Computed values

- clean TiN(100) vs. amorphous Si3N4 (4.3 NH2/nm², 4.3 NH/nm²), initial uptake of (2,4-dimethylpentadienyl)(ethylcyclopentadienyl)ruthenium after the inhibitor aniline (100 Pa; a layer with a one-molecule gap in each cell wherever it stays), precursor at 10 Pa: transition-state theory on optB88-vdW//r2SCAN+rVV10 (no better than guessing on published processes) (remark: r2SCAN+rVV10 missed its lab check on sticking probabilities; first steps on ideal surfaces, not a film's selectivity; one patch of a glass that a learned potential made; the slab has a lower form; this approach missed its lab check on selectivity; uptake on Si3N4 may be too low; uptake on TiN(100) is rough) log10(rate on TiN(100) / rate on Si3N4) at 250 °C -25.5, log10(rate on TiN(100) / rate on Si3N4) at 350 °C -22.4